{"compound": "Cu3Al", "space_group": "Pmmn", "system": "Cu on Al's site paired with one Al vacancy, with the a axis shorter than b", "method": "DFT (PBEsol)", "remark": "the same calculation in r2SCAN missed its lab check on diffusion in compounds; its lowest form is Cu vacancy plus 2 × Cu on Al's site", "migration barrier counted from the lowest metastable state on its path (along b) [eV]": 0.86, "saddle-point energy relative to the unreconstructed defect (along b) [eV]": 0.75}
{"compound": "Ni2Al3", "space_group": "P-3m1", "system": "Ni on Al's site paired with one Al vacancy", "method": "DFT (PBEsol)", "remark": "the same calculation in r2SCAN missed its lab check on diffusion in compounds; its lowest form is Ni vacancy plus 2 × Ni on Al's site; a lower path may exist", "migration barrier counted from the lowest metastable state on its path (along c) [eV]": 1.13, "saddle-point energy relative to the unreconstructed defect (along c) [eV]": 1.19}